{"compound": "zincblende indium monophosphide", "space_group": "F-43m, cubic", "system": "Si atom occupying an In lattice site, q = +1, point group T_d", "method": "RPBE at r²SCAN's lattice", "remark": "further local modes may be missing", "Si–P separation averaged over 4 neighbours of the defect's silicon atom (64-site supercell, single-k-point sampling) [Å]": 2.310}